Q: What does DFT (r2SCAN) give for a Ga atom (bonded to 4 O at 1.83 to 1.96 Å) in amorphous Ga2O3 (defect-free, quenched sample 7) (remark: such values missed their lab check; a learned potential made the glass)?
A: The gallium-71 quadrupolar coupling C_Q is 22.8 MHz and the EFG asymmetry parameter η is 0.46.

Task: estimate the HSE06 on r²SCAN geometries result for a Ga atom (bonded to 4 O at 1.79 to 1.88 Å) (the lower in coupling of 2 such) in a-Ga-Zn-O (cation ratio Ga:Zn = 5:1) (defect-free, quenched sample 8) (remark: such values missed their lab check; a learned potential made the glass).
Answer: gallium-71 quadrupolar coupling C_Q -19.1 MHz

Task: estimate the LAK on r²SCAN geometries result for a Ga atom (bonded to 4 O; 3.55 Å from the defect) at interstitial H (charge -1; as a hydroxyl; nearest metals In at 2.4 Å, Zn at 2.4 Å, In at 2.5 Å, Ga at 2.6 Å and In at 3.1 Å) in amorphous In-Ga-Zn oxide (In:Ga:Zn = 3:2:1) (remark: such values missed their lab check; a learned potential made the glass; metals trap two of the electrons, and in HSE06 such forms are almost never as stable as charge +1).
Answer: gallium-71 quadrupolar coupling C_Q 21.3 MHz

Task: estimate the HSE06 on r²SCAN geometries result for a Ga atom (bonded to 4 O at 1.84 to 1.89 Å) (the higher in coupling of 2 such) in a-Ga-Zn-O (cation ratio Ga:Zn = 2:1) (defect-free, quenched sample 4) (remark: such values missed their lab check; a learned potential made the glass).
Answer: gallium-71 quadrupolar coupling C_Q 26.0 MHz